Calculated properties

| formula | space group | system | method | remark | atomic volume [Å³ per atom] |
|---|---|---|---|---|---|
| CdZn$_4$SSe$_4$ | #119 | - | GAM | - | 25.2 |
| C6Cl4Se6Ru2 | C2/m | at 2 GPa | LDA | - | 22.0 |
| HfCr$_2$N | #65 | - | r2SCAN | - | 12.2 |
| Cs$_5$AuO$_2$Te | #123 | - | SevenNet-l3i5 (machine-learned potential) | - | 40.5 |
| La$_2$NiTiO$_6$ | #148 | - | CHGNet 0.3.0 (machine-learned potential) | not the ground state | 12.3 |
| In5AsAlP7 | R3m | - | PBEsol | - | 24.2 |
| Sc$_5$Sb$_4$S | #87 | - | HSEsol | - | 23.0 |
| Sn$_2$TiTe$_6$ | #12 | - | rev-vdW-DF2 | - | 30.3 |